| Formula | Space group | Case | Theory | Remark | Result |
|---|---|---|---|---|---|
| intermetallic Pt5Ni | P4/mmm, No. 123 | spins antiparallel between neighbouring (001) planes | DFT (LDA) | doubtful: it includes the strain energy of another functional's geometry | energy relative to the ferromagnetic start -18.21 meV per Ni atom |
| C12H12N2Se2 | P-1, No. 2 | pressurized to 3 GPa | r2SCAN+D3(BJ) | doubtful | hole mass (harmonic mean over directions) 1.439 m_e |